DFT results

CoNi₂Cu₂ (R3m)
functional: EAM (force field)
volume: 11.3 Å³ per atom

CsLi₂Cl₃ (Cmcm)
functional: PET-MAD-S 1.6 (machine-learned potential)
formation energy: -2.15 eV per atom

TaWMo (Fmm2), +1.6% biaxial strain in the (001) plane, other dimensions held
functional: DFT-LDA
mean distance to the nearest neighbour: 2.716 Å
shortest distance from W to its first shell of neighbours: 2.690 Å
longest distance from W to its first shell of neighbours: 2.798 Å

CrFe₃O₆ (R3), (0001)-plane biaxial strain: -2%
functional: rigid-ion Morse (force field)
energy relative to the unstrained cell: 9.990 meV/atom
mean in-plane stress, positive in tension: -8.511 GPa

Li6O2ClBr (P4/mmm), +1% biaxial strain in the (001) plane
functional: r²SCAN
lowest optical phonon at the zone centre (negative if imaginary): 110.0 cm⁻¹

Ce₂SnSiO₈ (I-4m2), (110)-plane biaxial strain: +2%
functional: GGA-PBE
energy relative to the unstrained cell: 5.914 meV/atom
mean in-plane stress, positive in tension: 3.288 GPa

Li₃AlGa₂S₃Se₃ (Cm)
functional: rVV10
volume: 18.3 Å³ per atom

TiSiO₄ (Cmmm)
functional: GGA-PBE
remark: doubtful
lowest optical phonon at the zone centre (negative if imaginary): 25.84 cm⁻¹
mean electronic relative permittivity: 5.748
long-wavelength refractive index (mean over directions): 2.397

HfS₂ (Pa-3)
functional: HSE03
calculated band gap: 1.10 eV
measured: HfS2 (P-3m1): band gap = 1.96 eV (n-type)

LaLuNb₂O₈ (C2)
functional: MACE-MPA-0+D3(BJ) (machine-learned potential)
formation energy: -3.31 eV per atom

WNb₆ (Fmmm), cell parameters taken from WMo₆
functional: GGA-PBEsol
density of states within about 0.2 eV of the Fermi level: 1.019 states/eV per atom

TaNbCo₆ (P-6m2), -0.75% axial strain in the [11-20] direction
functional: GGA-PBE
volume: 11.9 Å³ per atom

zinc-blende GeC (F-43m)
functional: PBE+D3(BJ)
energy relative to the P63/mmc structure: -507.6 meV/atom

TiTa (R-3m)
functional: GGA-PBE
density of states within about 0.2 eV of the Fermi level: 1.488 states/eV per atom
mean Fermi velocity: 4.180 10⁵ m/s

NbCo₂Pt (P4/mmm), cell parameters taken from NbCo₂Ni
functional: r2SCAN+rVV10
magnetic moment: 0.22 μB per atom

Mo2SSe3 (Pmn21), -1.6% biaxial strain in the (001) plane
functional: GFN1-xTB (tight binding)
remark: doubtful: it relaxed to a cell whose proportions differ from the given one's by over 8%
hole mass (harmonic mean over directions): 1.484 m_e
energy relative to the unstrained cell: 5.151 meV/atom
mean in-plane stress, positive in tension: -2.702 GPa

PdSe (P63mc)
functional: SCAN
remark: doubtful: it includes the strain energy of another functional's geometry
energy relative to the P42/m structure: 283.2 meV/atom

TiSi7C8 (P3m1), -4.5% biaxial strain in the (0001) plane
functional: PET-OMat-S (machine-learned potential)
energy relative to the unstrained cell: 78.69 meV/atom
mean in-plane stress, positive in tension: -28.13 GPa

ScN (P63/mmc), started as P63/mmc
functional: MACE-MPA-0 (machine-learned potential)
formation energy: -1.68 eV per atom
measured: ScN (cubic, Fm-3m): formation enthalpy = -313.8 kJ/mol (298 K)

D022 TaAl₃, -1% axial strain in the [110] direction
functional: EAM (force field)
lowest optical phonon at the zone centre (negative if imaginary): 108.1 cm⁻¹

GeSi₃O₈ (Cmmm), (001)-plane biaxial strain: +1.6%
functional: GGA-PBEsol
remark: without LO-TO splitting
highest zone-center phonon: 870 cm⁻¹

Au₂GaAl₃ (Pmmm), P = 9 GPa
functional: GGA-PBE
lattice constant a: 3.613 Å
lattice constant b: 3.881 Å
lattice constant c: 7.564 Å
density: 8.528 g/cm³
mean distance to the nearest neighbour: 2.625 Å
shortest distance from Al to its first shell of neighbours: 2.608 Å

rutile GeO₂, shear strain of +2.25% between the [110] and [001] directions
functional: rigid-ion Morse (force field)
lowest optical phonon at the zone centre (negative if imaginary): 215.0 cm⁻¹

TiTaWVC₂ (Pm), +2.25% axial strain in the [100] direction
functional: MACE-MPA-0 (machine-learned potential)
energy relative to the unstrained cell: 5.601 meV/atom
uniaxial stress, positive in tension: 6.426 GPa